Simulation summary

Compound; System; Theory; Remark; Solute-induced increase in specific grain boundary resistance [fΩ m²]; RA [fΩ m²]; Average reflection probability R [%]; Landauer–Büttiker conductance per unit area [×10¹⁵ S/m²]
W substituting for Ni at the (101) twin boundary in MnP-type NiSi; 1.98 solute atoms per nm²; r2SCAN + Landauer transport; "this method missed its lab check on pure metals' clean boundaries; a lower structure may exist; may not be converged"; 1.26; 2.93; 64.7; 0.2206